Calculated properties

## Al2O3 on Ga-terminated GaAs(001), Ga atom (bonded to 1 H at 1.58 Å, 1 O at 1.93 Å and 2 As at 2.41 to 2.44 Å; 0.8 Å into the GaAs from the interface) in a stack
HSE06 ΔSCF results
remark: atoms' shifts narrowly missed their lab check; one small model of the interface
Ga 2p core-level shift with respect to the mean binding energy in the GaAs interior: -0.10 eV

## zincblende GeSi, Nb_{Si} defect, using elemental reference phases for the atomic chemical potentials
rev-vdW-DF2 with HSE06 band edges results
remark: not checked against measurements
defect formation energy with EF halfway between the VBM and CBM: 2.96 eV
lowest-formation-energy charge state at midgap: 0.00 e

## Li interstitial impurity inside a free-standing trigonal-prismatic (2H) WSe2 monolayer
rev-vdW-DF2 results
remark: the same atoms are lower as another defect; such values missed their lab check
transition level ε(0/-) measured from the VBM: 1.07 eV
transition level ε(0/-) measured down from the CBM: 0.53 eV
vacuum-referenced (0/-1) charge transition level: -4.25 eV
transition level ε(-/2-) measured from the VBM: 2.03 eV
transition level ε(-/2-) measured down from the CBM: -0.43 eV
vacuum-referenced (-1/-2) charge transition level: -3.29 eV

## InGaZnO4 (amorphous, low density, 5.24 g/cm³), Ga atom (bonded to 5 O at 1.87 to 2.22 Å), pristine, quenched model 6
r²SCAN results
remark: such values missed their lab check; a learned potential made the glass
C_Q (e²qQ/h) of ⁷¹Ga: -21.2 MHz
asymmetry parameter η of the electric field gradient tensor: 0.30

## bond-breaking step that turns adsorbed CH3CNCH into adsorbed CH2CNCH plus hydrogen adatom on Al/Ir-terminated IrAl(110)
optB88-vdW//rev-vdW-DF2 results
remark: the same calculation in rev-vdW-DF2 missed its lab check
ETS − EIS, with the adsorbed reactant as initial state: 1.22 eV

## aqueous cleavage of the Si-Si bond of Si(BH3⁻)(SiH3)(OH)-SiH3 (a cluster model of silicon with boron) by OH⁻, plus 3 explicit H2O, etchant conc. 1 M, proceeding associatively
LC-ωPBE-D3(BJ)/SMD//B3LYP-D4 results
remark: this method missed its lab check; continuum solvation is poor at so high a charge
ΔGRC relative to isolated reactants (T = 25 °C): 14.1 kJ mol⁻¹
ΔG of TS1 for Si-O bond formation at 25 °C with respect to the separate reactants: 86.4 kJ mol⁻¹
Gibbs free energy at 25 °C of adduct intermediate Int1 referenced to the infinitely separated reactants: 78.8 kJ mol⁻¹
free energy of intermediate 2, with the bond cleaved and a new group on the centre, relative to the isolated reactants at 25 °C: 35.4 kJ mol⁻¹
TS3 free energy referenced to the free reactants (H transfer, 25 °C): 37.1 kJ mol⁻¹
Gibbs free energy of the product complex relative to the separated reactants at 25 °C: -62.0 kJ mol⁻¹

## free pair of neutral iron and gallium atoms, energies in the center-of-mass system, collision at zero impact parameter, lowest state found
scalar-relativistic LDA results
remark: not checked against measurements
r_min at 1 eV: 1.681 angstrom
r_min at 3 eV: 1.596 angstrom
r_min at 10 eV: 1.431 angstrom
r_min at 30 eV: 1.223 angstrom
r_min at 100 eV: 0.977 angstrom
r_min at 300 eV: 0.756 angstrom

## the gas-phase insertion ZnCl2 + SiH2 → Zn(SiH2Cl)Cl
PW6B95-D3(BJ)//ωB97X-D3(BJ) results
molar reaction enthalpy ΔrH at T = 298 K: -231.4 kJ mol⁻¹

## CuAu-I ordered InGaAs2 (P-4m2), Ti on Ga's site, an ordered alloy, in its lowest form at each charge
r²SCAN results
remark: not checked against measurements
relaxation volume ΔV_rel of the +1 charge state, Fermi energy at the valence band edge: 5.1 Å³
relaxation volume for q = +1, EF at the CBM: 20.5 Å³
strain derivative of the defect formation energy, dE_f/dε, for biaxial tension in the (001) plane, q = +1, EF at the VBM: -70 meV/%
strain derivative of the defect formation energy, dE_f/dε, for uniaxial tensile stress along [100] (tetragonal cell axes), q = +1, EF at the VBM: -35 meV/%

## amorphous In-Ga-Zn oxide (In:Ga:Zn = 2:1:1), O atom (bonded to 2 In, 1 Ga and 1 Zn at 1.87 to 2.43 Å), defect-free, quenched sample 3
LAK on r2SCAN geometries results
remark: such values missed their lab check; a learned potential made the glass
NQCC C_Q for ¹⁷O: -2.48 MHz

## polar orthorhombic (Pca21) HfO2 with Ca on 3.12% of the cation sites and Nb on 6.25% of the cation sites, stress-free, one quasi-random Hf29Nb2CaO64 cell
r2SCAN+rVV10 results
remark: not checked against measurements
mean electronic dielectric constant: 4.82

## the gas-phase dissociative electron attachment e⁻ + GaMe2Et → GaMeEt + CH3⁻
CCSD(T)//ωB97X-D3(BJ) results
remark: not checked against measurements
thermodynamic threshold (T = 0 K): 3.20 eV

## reaction MoBr4* + Si* → MoBr3* + SiBr* on the Mo(110) surface
harmonic transition-state theory on r2SCAN+rVV10//rev-vdW-DF2 results
remark: the same calculation in rev-vdW-DF2 missed its lab check on barriers; the barrier may be far too high, as the path may not begin at the reactant's lowest pose; only an estimate, as no saddle converged; a reactant or product has no intact minimum
log10(kf/s⁻¹) at 200 °C, per site at unit coverages: -5.9
log10(kf/s⁻¹) at 300 °C, per site at unit coverages: -2.6
log10(kf/s⁻¹) at 400 °C, per site at unit coverages: -0.3

## bare (110) face of tungsten, reaction Hf(OiPr)4 → Hf(OiPr)3* + OiPr* (Hf(OiPr)4 = tetraisopropoxohafnium) at a full inhibitor layer of acetylacetone (enol) (bound by Hacac → C5H7O2* + ½ H2; 2.7 per nm²), less one molecule per cell,, 1.48 nm² supercell
r2SCAN+rVV10 results
remark: not checked against measurements; a higher saddle may lie on the way; from a constrained structure, not a true saddle
ETS − E(separated reactants): -1.21 eV
ETS − EIS, with the adsorbed state as initial state (IS): 0.17 eV
shift of the transition-state energy by the inhibitor, inhibited less uninhibited surface, each at its best site: 2.27 eV

## cobalt monosilicide (#198)
RPBE on rescaled r2SCAN geometries results
ΔEf: -0.56 eV atom⁻¹
observed: formation enthalpy -100.4 kJ/mol (298 K)

## bond-breaking step that turns adsorbed CH3CN into adsorbed CH2CN plus hydrogen adatom on N/Ti-terminated TiN(100)
optB88-vdW//rev-vdW-DF2 results
remark: the same calculation in rev-vdW-DF2 missed its lab check
ETS − EIS, with the adsorbed reactant as initial state: 1.10 eV
energy of the activated complex relative to the reactant in the gas phase: 0.37 eV